First-principles data

Within r2SCAN, the (110) surface of Fe5Pt4Ni in Pmmm (4.3 Å film) is found to have a vacuum work function of 4.76 eV.
A (101)-oriented surface of Al2BaGe2 in I4/mmm (thickness t = 16.1 Å) was studied in r2SCAN, where its vacuum work function equals 4.07 eV.